Calculated properties

HSE06+BSE run on AlB2N3 (P63mc) finished: binding energy of the lowest direct exciton = 0.390 eV, energy of the lowest bright exciton = 6.175 eV, refractive index at 589 nm with excitons = 2.188